{"formula": "CdMnIn2Cl6", "sg": "R-3", "xc": "r²SCAN+U+rVV10", "size of the Cl NMR quadrupolar coupling C_Q [MHz]": 18.4, "highest ν_NQR(Cl) [MHz]": 9.21}
{"formula": "orthorhombic SeF4", "sg": "#19", "xc": "r²SCAN+rVV10", "Se–F nearest-neighbor distance [Å]": 1.70}
{"formula": "monoclinic Tl3Sm2HoTe6", "sg": "#12", "xc": "r²SCAN+rVV10", "Tl 6s orbital occupancy per atom": 1.9, "band center ε_6s − E_VBM of occupied Tl states [eV]": -5.41, "Tl 6p orbital occupancy per atom": 1.0, "Sm 5d orbital occupancy per atom": 1.9, "Ho 5d orbital occupancy per atom": 1.9, "Te 5s orbital occupancy per atom": 1.7}
{"formula": "PdAu8Al2", "sg": "C2/m", "xc": "r2SCAN meta-GGA", "resistivity × MFP, worst axis [×10⁻¹⁶ Ω m²]": 13.4}